| compound | symmetry | system | method | remark | result |
|---|---|---|---|---|---|
| ZrRuAl (10-10) surface | No. 189 | 14.7 Å film | HSE | - | density of states N(E) averaged over approximately EF ± 0.2 eV 0.474 states/eV per atom |
| A-type terbium(III) oxide (0001) surface | - | 11.5 Å film | GGA-PBEsol | - | density of states N(E) averaged over approximately EF ± 0.2 eV 2.697 states/eV per atom; spin polarization around the Fermi energy -100 %; largest local spin magnetic moment μ_spin 5.822 μ_B |
| hafnium digermanide | No. 180 | - | HSE | - | density of states N(E) averaged over approximately EF ± 0.2 eV 0.301 states/eV per atom |
| Ti5RuFe4 | P4/mmm | (110) surface, 8.3 Å film | r²SCAN | - | density of states N(E) averaged over approximately EF ± 0.2 eV 0.753 states/eV per atom |
| Y3Se2S2 | No. 12 | - | WC | - | density of states N(E) averaged over approximately EF ± 0.2 eV 0.254 states/eV per atom |
| Sn4SbP2 | R-3m | (10-11) surface, 7.0 Å film | r²SCAN | - | density of states N(E) averaged over approximately EF ± 0.2 eV 0.297 states/eV per atom |
| Ba5Zn4Ga (101) surface | No. 123 | 11.7 Å film | GGA-PBEsol | doubtful | density of states N(E) averaged over approximately EF ± 0.2 eV 0.855 states/eV per atom |
| Hf2NbVN4 (010) surface | No. 8 | 7.8 Å film | rMS-RPBEl | - | density of states N(E) averaged over approximately EF ± 0.2 eV 0.392 states/eV per atom |
| MgGa5 | No. 12 | - | HSE | - | density of states N(E) averaged over approximately EF ± 0.2 eV 0.306 states/eV per atom |
| Hf6MnZn5 (001) surface | No. 71 | 13.7 Å film | vdW-DF-cx | - | density of states N(E) averaged over approximately EF ± 0.2 eV 0.757 states/eV per atom |
| MgSc4PdCu2 (11-20) surface | No. 166 | 11.7 Å film | GGA-PBEsol | - | density of states N(E) averaged over approximately EF ± 0.2 eV 0.922 states/eV per atom |
| Sc5RhAu4 (110) surface | No. 123 | 9.4 Å film | r²SCAN | doubtful | density of states N(E) averaged over approximately EF ± 0.2 eV 0.714 states/eV per atom |
| CrFe3Sb4 (10-10) surface | No. 164 | 10.2 Å film | HSE | - | density of states N(E) averaged over approximately EF ± 0.2 eV 0.315 states/eV per atom; spin polarization around the Fermi energy 25.68 %; largest local spin magnetic moment μ_spin 3.648 μ_B |
| RuPtP (110) surface | No. 216 | 15.7 Å film | r2SCAN+SOC | doubtful | density of states N(E) averaged over approximately EF ± 0.2 eV 0.472 states/eV per atom |
| Zr3FeCu | No. 12 | - | r²SCAN | - | density of states N(E) averaged over approximately EF ± 0.2 eV 0.914 states/eV per atom |
| LaPdAuIn (11-20) surface | No. 160 | 7.1 Å film | GGA-PBEsol | - | density of states N(E) averaged over approximately EF ± 0.2 eV 0.609 states/eV per atom |